Computed values

Task: estimate the DFT-HSE06 result for manganese replacing nickel (Mn$_{\mathrm{Ni}}$) in L12 PtNi$_{3}$ (1 in 24) (remark: doubtful: the cell isn't fully relaxed).
Answer: density of states within about 0.4 eV of the Fermi level 0.288 states/eV per atom, spin polarisation near the Fermi level -46.69 %, net spin moment of the cell 30.16 μB and largest spin moment on one atom 4.218 μB

Q: What does DFT-r2SCAN give for a neutral indium vacancy (V$_{\mathrm{In}}$) in tetragonal InBi$_{3}$Te$_{4}$ (I4/mmm) (40-atom cell) (remark: doubtful)?
A: The density of states within about 0.4 eV of the Fermi level is 0.474 states/eV per atom.